## Zn2SnSiO6 (R3), -1.2% biaxial strain in the (0001) plane
PBE0@PBE results
computed Eg: 5.22 eV

## tetragonal ordered Hf0.5Zr0.25Ti0.25O2 (I-42m, no. 121), -1.6% uniaxial strain along [100]
GLLB-SC results
computed Eg: 5.64 eV